Calculated properties

Crystal, Space group, Case, Functional, Remark, Mean electronic relative permittivity, Long-wavelength refractive index (mean over directions)
FrLiHgS2, I-4m2, shear strain of +1.5% between the [110] and [001] directions, PBEsol, doubtful, 5.967, 2.443